Calculated properties

We ran DFT (PBEsol) on Cd8Se3STe4 in P3m1 and found that its ΔE_mix vs. P3m1 Cd2STe and P3m1 Cd2SeTe is -0.170 meV per atom, its shear modulus (VRH average) is 12.81 GPa, its VRH-averaged elastic modulus E is 35.43 GPa, its C11 is 67.27 GPa, its C12 is 43.88 GPa and its C13 is 38.05 GPa.